We ran ωB97M-V//ωB97X-D3(BJ) on the gas-phase ion-pair formation e⁻ + GaCl(NMe2)2 → GaCl(NMe2)⁻ + NMe2⁺ (rearranged) + e⁻ (remark: not checked against measurements) and found that its thermochemical threshold energy at 0 K is 6.45 eV.

When H at the Σ11 [1-10] symmetric tilt grain boundary with (332) boundary plane in fcc Cu (solute coverage 0.83 atoms/nm²) is calculated with DFT (r2SCAN) (remark: this method missed its lab check), the segregation energy from its most stable site in bulk Cu (negative if bound) (most stable site) is -0.18 eV.

When one O2 molecule on free-standing graphene with a divacancy (at the bottom of the physisorption potential well) is calculated with rev-vdW-DF2 on r2SCAN+rVV10 geometries (remark: the molecule can also react with the sheet), the net spin moment is 2 μB.

We ran HSE06 on r2SCAN geometries on an In atom (bonded to 5 O and 1 H; to 6 O without the defect; 2.02 Å from the defect) at an O vacancy holding one H (charge +1; as H on metal; the missing O was bonded to 3 In; nearest metals In at 2.0 Å, In at 2.3 Å, In at 3.4 Å, In at 3.6 Å and In at 3.8 Å) in amorphous InZnO_x (In/Zn = 2/1) (remark: such values missed their lab check, which had only other elements; a learned potential made the glass) and found that its quadrupole coupling C_Q of ¹¹⁵In is -137 MHz.

We ran PBEsol on rescaled r2SCAN geometries on the C interstitial in RhSi (space group Pnma) (a further low-energy position, C adjacent to 3 Si and 2 Rh, 1.43 Å off the closest undisplaced Rh site) (remark: not checked against measurements) and found that its relative energy (above r2SCAN's most stable site, which has C next to 3 Si and 2 Rh, host Si displaced off the lattice sites; without zero-point energy) is 0.11 eV.

When a Ga atom (bonded to 4 O; to 5 O without the defect; 2.18 Å from the defect) at an O vacancy (charge +2; the missing O was bonded to 1 In, 1 Ga and 2 Zn; nearest metals Zn at 1.9 Å, Ga at 2.2 Å, In at 2.6 Å, Zn at 2.7 Å and Zn at 3.0 Å) in amorphous InGaZnO4 with a low mass density of 4.75 g cm⁻³ is calculated with LAK on r2SCAN geometries (remark: such values missed their lab check; a learned potential made the glass; includes a lasting rearrangement of the glass), the quadrupole coupling C_Q of ⁷¹Ga is 22.0 MHz.

When Mg-doped t-HfO2 (P42/nmc) with 3.12% cation substitution, 1.56% charge-compensating and 1.56% uncompensated O vacancies per O site (zero stress, one Hf31MgO62 special quasirandom structure (SQS)) is calculated with r2SCAN+rVV10 (remark: the tetragonal cell is distorted, and is tetragonal only on average; the cell is held, and may deform if free), the mean Born effective charge of Mg is 2.29 e, the mean Born effective charge of Hf is 5.18 e and the mean Born effective charge of O is -2.63 e.

We ran DFT (r2SCAN) on O diffusion along the coincidence interface of Ir(111) with β-Si3N4(0001) (matched at 25:3 surface cells, rotated by 30°, Si3N4 strained by 3.2% and 3.2%) (remark: this method missed its lab check; an idealized interface) and found that its energy of the substitutional O above the most stable state of O there is 0.00 eV.

When Ru interstitial within a freestanding 2H-WS2 monolayer is calculated with dielectric-dependent range-separated hybrid r2SCAN (remark: the same atoms are lower as another defect; its charges may be different centres; such values missed their lab check), the transition level above valence band (+1/0) is 0.80 eV, the transition level below conduction band (+1/0) is 2.12 eV and the transition level relative to the vacuum level (+1/0) is -5.63 eV.

We ran PBE0-D3(BJ)/SMD//B3LYP-D4 on the aqueous Si-Si bond oxidation reaction Si(SiH3)F2-SiH3 + H2O2 (cluster model of silicon) (with 4 extra water molecules treated explicitly, 1 mol L⁻¹ etchant, oxidation via a multistep mechanism) (remark: this method missed its lab check) and found that its Gibbs energy barrier at 25 °C (largest rise from the reactants or any minimum reached first) is 45.7 kJ/mol and its log10 of the Eyring rate per bond in s⁻¹ (25 °C, 1 mol/L of etchant) is 4.8.

We ran LAK on r2SCAN geometries on an O atom (bonded to 3 Ga; 2.71 Å from the defect) at an O vacancy holding one H (charge +1; as H on metal; the missing O was bonded to 3 Ga; nearest metals Ga at 1.9 Å, Ga at 2.1 Å, Ga at 2.1 Å, Ga at 3.0 Å and Ga at 3.2 Å) in am-Ga2O3 (remark: such values missed their lab check; a learned potential made the glass) and found that its quadrupole coupling C_Q of ¹⁷O is 5.95 MHz.

We ran binary-encounter-Bethe (BEB) theory on G0W0 levels//ωB97X-D3(BJ) on gaseous Sc(vinyl)Cl2 (name: dichloro(vinyl)scandium) (remark: not checked against measurements) and found that its peak total electron-impact ionization cross section is 15.6 Å² and its electron energy at the peak of the ionization cross section is 70 eV.